DFT results

the GdLa<sub>2</sub>O<sub>3</sub>(10-10) surface (P-3m1, #164) (12.2 Å film) was studied in HSEsol (remark: doubtful: the result may have an error that comes from the set-up or the analysis), where its highest spin magnetic moment among all atomic sites equals 6.992 Bohr magnetons. A N substitutional on O (6-fold site) in La<sub>2</sub>O<sub>3</sub> (lanthanum oxide) (C2/m, #12) (under -1% of biaxial strain in the (11-20) plane, 1 in 18) was studied in vdW-DF-C09, where its highest spin magnetic moment among all atomic sites equals 0.696 Bohr magnetons. the Sr<sub>2</sub>FeAuO<sub>6</sub>(11-20) surface (R-3, #148) (5.6 Å film) was studied in HSE06 (remark: not the ground state), where its highest spin magnetic moment among all atomic sites equals 2.712 Bohr magnetons. Within r2SCAN+rVV10, a 2D sheet of Mg<sub>2</sub>MnCl<sub>6</sub> is found to have a highest spin magnetic moment among all atomic sites of 4.562 Bohr magnetons. Within GGA-PBEsol, Nb substituting for Si (site 2 of 4) in SiO2 (P1) (25% Nb) (remark: doubtful: differences from other cells or methods may come from unequal k-meshes, smearings or other settings) is found to have a highest spin magnetic moment among all atomic sites of 0.404 Bohr magnetons. fluorite neptunium dioxide was studied in TASK, where its highest spin magnetic moment among all atomic sites equals 3.196 Bohr magnetons. Cu<sub>2</sub>Cr<sub>3</sub>SbSe<sub>8</sub> (R-3m, #166) was studied in HSE06, where its highest spin magnetic moment among all atomic sites equals 3.118 Bohr magnetons. Within LDA, CoB<sub>2</sub>SnO<sub>6</sub> (R-3, #148) is found to have a highest spin magnetic moment among all atomic sites of 2.659 Bohr magnetons. EuI<sub>2</sub> (europium(II) iodide) (Pnma, #62) was studied in GGA-PBEsol, where its highest spin magnetic moment among all atomic sites equals 6.942 Bohr magnetons. Within r²SCAN, the LiFeAl<sub>2</sub>O<sub>6</sub>(010) surface (C2/m, #12) (4.2 Å film) (remark: not the ground state) is found to have a highest spin magnetic moment among all atomic sites of 2.703 Bohr magnetons. the La<sub>3</sub>Fe<sub>2</sub>N<sub>3</sub>P<sub>2</sub>(100) surface (I4/mmm, #139) (5.6 Å film) was studied in HISS, where its highest spin magnetic moment among all atomic sites equals 2.760 Bohr magnetons. A (100) slab of PuOF (plutonium oxyfluoride) (P4/nmm, #129) (7.8 Å film) was studied in PBEsol+SOC, where its highest spin magnetic moment among all atomic sites equals 4.688 Bohr magnetons and its magnitude of the largest atomic orbital magnetic moment equals 2.684 Bohr magnetons. the Y<sub>2</sub>CoZn(110) surface (P4/mmm, #123) (7.2 Å film) was studied in GGA-PBEsol, where its highest spin magnetic moment among all atomic sites equals 0.000 Bohr magnetons. Within WC, the double perovskite Ca<sub>2</sub>CrSbO<sub>6</sub>(010) surface (8.3 Å film) is found to have a highest spin magnetic moment among all atomic sites of 1.896 Bohr magnetons. Within HSE06, a Ru substitutional on Te in paratellurite (tellurium dioxide) (1 in 8) (remark: doubtful: differences from other cells or methods may come from unequal k-meshes, smearings or other settings) is found to have a highest spin magnetic moment among all atomic sites of 1.326 Bohr magnetons. Within r²SCAN, Cr<sub>3</sub>GaHfSe<sub>8</sub> (R3m, #160) is found to have a highest spin magnetic moment among all atomic sites of 3.014 Bohr magnetons. Within r²SCAN, a Mo substitutional on Nb in NbOI<sub>3</sub> (niobium oxytriiodide) (C2, #5) (1 in 6) (remark: doubtful: the result may have an error that comes from the set-up or the analysis) is found to have a highest spin magnetic moment among all atomic sites of 0.475 Bohr magnetons. MnPbTeO<sub>6</sub> (P312, #149) was studied in vdW-DF-cx+U (remark: not the ground state), where its highest spin magnetic moment among all atomic sites equals 3.113 Bohr magnetons. Within r²SCAN, a Mo substitutional on Si in SiC<sub>2</sub>N<sub>4</sub> (Pn-3m, #224) (1 in 8) (remark: doubtful) is found to have a highest spin magnetic moment among all atomic sites of 0.921 Bohr magnetons. Ga23GeSe12S12 (P31m) was studied in LDA (remark: doubtful), where its highest spin magnetic moment among all atomic sites equals 0.036 Bohr magnetons. Within r²SCAN, a (001) thin film of Co<sub>2</sub>Ni (about 10 Å thick ({100} on the underlying cubic axes), with Rh for the outermost Co) is found to have a highest spin magnetic moment among all atomic sites of 1.987 Bohr magnetons. Within GGA-PBEsol, the BaFeTeO<sub>6</sub>(11-20) surface (P312, #149) (10.2 Å film) is found to have a highest spin magnetic moment among all atomic sites of 2.974 Bohr magnetons. Within GGA-PBEsol, La3MnAlS7 (P63) (remark: not the ground state) is found to have a highest spin magnetic moment among all atomic sites of 4.176 Bohr magnetons. Ca<sub>2</sub>SrFeO<sub>6</sub> (I4/m, #87) was studied in r²SCAN, where its highest spin magnetic moment among all atomic sites equals 2.516 Bohr magnetons. Fr<sub>4</sub>IrO<sub>4</sub> (C2/m, #12) was studied in PBE0 (remark: not the ground state), where its highest spin magnetic moment among all atomic sites equals 1.727 Bohr magnetons. Within r²SCAN, Al substituting for Mo (site 3 of 3) in a sheet of W2Mo3S2Se8 (1 in 6) is found to have a highest spin magnetic moment among all atomic sites of 0.829 Bohr magnetons. Fe3Al (I4/mmm) was studied in HISS, where its highest spin magnetic moment among all atomic sites equals 3.012 Bohr magnetons. Experiment gives Fe3Al (phase not stated) an ordered moment of 1.46 μB (for Fe, Fe_A site, simple-cubic sublattice, neutron diffraction). Within GGA-PBEsol, SrCuCrS<sub>3</sub> (P2<sub>1</sub>/m, #11) is found to have a highest spin magnetic moment among all atomic sites of 2.707 Bohr magnetons. A Co substitutional on Cr (site 1 of 2) in HfNb<sub>2</sub>Cr<sub>2</sub>N<sub>5</sub> (R3m, #160) (1 in 8) was studied in r²SCAN, where its highest spin magnetic moment among all atomic sites equals 2.526 Bohr magnetons. Within r2SCAN+D3(BJ), VPt2S4Te2 (C2/m) is found to have a highest spin magnetic moment among all atomic sites of 1.539 Bohr magnetons. Within PBEsol+SOC, NaCr5Se8 (C2/m) is found to have a highest spin magnetic moment among all atomic sites of 3.025 Bohr magnetons and a magnitude of the largest atomic orbital magnetic moment of 0.004 Bohr magnetons. SrRuFeO<sub>6</sub> (P312, #149) was studied in r²SCAN, where its highest spin magnetic moment among all atomic sites equals 2.494 Bohr magnetons.